Computed values

compound & system & method & remark & reaction energy for substituting S for Si, consuming H2S(g) and releasing H2(g) and Si(s) [eV] & energy change on moving the impurity to this site from an equivalent site 5.0 Å below the surface [eV] \\
\hline
S substituting for one Si atom at a depth of 3.4 Å in Si/Ti-terminated TiSi(210) & axes b < c < a & rev-vdW-DF2 & this method missed its lab check on pure metals & -0.13 & -0.10 \\